Computed values

When BaCaRu2O6 [I-42m] is calculated with optB88-vdW, the DOS near EF (about ±0.2 eV) is 0.515 states/eV per atom, the spin polarisation near the Fermi level is -28.92 % and the maximum local spin moment is 1.202 μ_B.
We ran DFT-PBEsol on φ-In2Ag [I4/mcm] and found that its DOS near EF (about ±0.2 eV) is 0.425 states/eV per atom.
When hcp Ru [P63/mmc] ((0001)-plane biaxial strain: -0.5%) is calculated with DFT (LDA), the DOS near EF (about ±0.2 eV) is 0.758 states/eV per atom and the average Fermi velocity is 7.105 10⁵ m/s.
We ran DFT-PBEsol on TaNb4P5 [R-3m] and found that its DOS near EF (about ±0.2 eV) is 0.703 states/eV per atom.
When TiHfN [Cmmm] ((001)-plane biaxial strain: +3%) is calculated with rVV10, the DOS near EF (about ±0.2 eV) is 0.467 states/eV per atom.
When FeMoB2 [Pmc21] ((100)-plane biaxial strain: -1%) is calculated with DFT-PBEsol, the DOS near EF (about ±0.2 eV) is 0.614 states/eV per atom, the spin polarisation near the Fermi level is -38.37 %, the maximum local spin moment is 1.389 μ_B, the strain-induced change in total energy is 3.470 meV per atom and the mean in-plane stress σ∥ (positive = tensile) is -5.957 GPa.
We ran DFT-PBE on Sn2GeSi [C2/m] (remark: doubtful) and found that its DOS near EF (about ±0.2 eV) is 0.079 states/eV per atom.
We ran PW91 on α-Fe and found that its DOS near EF (about ±0.2 eV) is 0.912 states/eV per atom, its average Fermi velocity is 4.243 10⁵ m/s, its spin polarisation near the Fermi level is 46.28 % and its maximum local spin moment is 2.165 μ_B. In the lab, it shows an ordered moment of 2.22 μB (bcc, for Fe, polarised neutron diffraction).
We ran DFT-PBE on Pt3IrSi4 [Pm] and found that its DOS near EF (about ±0.2 eV) is 0.246 states/eV per atom.
When HfTi3CN3 [R3m] ((0001)-plane biaxial strain: +3%) is calculated with DFT-PBEsol, the DOS near EF (about ±0.2 eV) is 0.360 states/eV per atom, the strain-induced change in total energy is 28.88 meV per atom and the mean in-plane stress σ∥ (positive = tensile) is 14.78 GPa.
We ran DFT-PBEsol on GaInNSb [Pmc21] (under uniaxial strain of +1% in the [001] direction) and found that its DOS near EF (about ±0.2 eV) is 0.130 states/eV per atom, its strain-induced change in total energy is 0.779 meV per atom and its uniaxial stress (tension positive) is 1.178 GPa.
When Au4InSb [C2] is calculated with DFT-PBEsol, the DOS near EF (about ±0.2 eV) is 0.397 states/eV per atom.